DFT results

free-standing (100) slab of tetragonal (P42/nmc) ZrO2 with 8 cation layers, nitrogen incorporated at both surfaces, 1 × (2 N replacing 3 O) per side in each 37 Å² surface cell, axes of the 3.6 × 3.6 × 5.2 Å cell
functional: r2SCAN+rVV10
remark: not checked against measurements
ΔE_bulk of the parent phase relative to the m-phase (P21/c): 60.9 meV per cation

Pbcn HfO2 (111) slab in vacuum (4 cation layers), indexed with a = 4.9 Å, b = 5.7 Å, c = 5.2 Å, no adsorbates
functional: LDA on r2SCAN+rVV10 geometries
remark: not checked against measurements
ΔE_bulk of the parent phase relative to the m-phase (P21/c): 184.9 meV per cation

Pca2_1 Hf0.5Zr0.5O2 (111) slab in vacuum (5 cation layers), polar axis along c, alternating Hf and Zr planes, clean surfaces
functional: r2SCAN+rVV10
remark: not checked against measurements
ΔE_bulk of the parent phase relative to the m-phase (P21/c): 38.7 meV per cation
vacuum level offset ΔE_vac (positive polar face minus negative polar face): -1.90 eV